Simulation summary

HSE06 gives the V_Si–F_O center in orthorhombic Si2N2O (Cmc21) (charge -1, spin 1, about C1 symmetry, nucleus: F with 1 Si at 1.58 Å, part of the defect, 3.01 Å from the atom with the most spin) (remark: in a test radical the isotropic part was over 25% off the all-electron value) an isotropic part of the fluorine-19 hyperfine coupling of -5.95 MHz and an axial component b of the fluorine-19 hyperfine interaction (A∥ = a_iso + 2b) of 2.09 MHz.